Calculations on Zn replacing Cu in AsCuGeZr [P4/nmm, #129] (1 in 8) with r2SCAN meta-GGA (remark: doubtful) yield a ΔE$_{sub}$ of 0.49 eV.